## Mg2NBr in R3m
evGW0@PBEsol results
calculated band gap: 3.1 eV

## ordered Ta₀.₂₅Nb₀.₇₅VAl in Pmm2, orthorhombic, +1% biaxial strain in the (001) plane, other dimensions held
HSE results
calculated band gap: 0.0 eV

## intermetallic AgCo₂Al₃ in P4/mmm, tetragonal
GGA-PBEsol results
calculated band gap: 0.0 eV

## thallium cadmium indium chloride TlCdInCl₆ in P312, trigonal
HSE results
calculated band gap: 4.4 eV

## β-cristobalite SiO₂ in I4̄2d, tetragonal
r²SCAN results
calculated band gap: 6.5 eV
measured: SiO2 (phase not stated): band gap = 9.0 eV (indirect)

## B₅N₂P₂As in Imm2, orthorhombic
HISS results
calculated band gap: 2.1 eV

## cadmium zinc selenide Cd₆ZnSe₇ in R3m, rhombohedral
B3LYP+SOC results
calculated band gap: 1.6 eV

## NiMgS2 in P-4m2
rVV10 results
calculated band gap: 0.0 eV

## BeCu2SiS4 in I-42m
mBJ results
calculated band gap: 2.0 eV

## gallium oxide Ga₂O₃ in Pbcn, orthorhombic, +2% uniaxial strain along [001], other dimensions held
evGW0@PBEsol results
calculated band gap: 4.3 eV
measured: unstrained Ga2O3 (β, C2/m): band gap = 4.8 eV (298 K)

## YSc2In3N6 in P-3m1
LDA (VWN) results
calculated band gap: 0.6 eV

## Rb2In2PbSn in P4mm, +1.8% shear strain between [001] and [110]
GGA-PBEsol results
calculated band gap: 0.0 eV

## zinc cadmium telluride Zn₅CdTe₆ in P31m, trigonal
HISS+SOC results
calculated band gap: 2.1 eV

## SiHF3 in Cmc21, at 1.5 GPa
DD-r²SCANH results
calculated band gap: 13.9 eV

## intermetallic WMoRuNi in P1̄, triclinic
BEEF-vdW results
calculated band gap: 0.0 eV

## indium aluminum antimonide In₂AlSb₃ in P3m1, trigonal
r²SCAN+SOC results
calculated band gap: 0.3 eV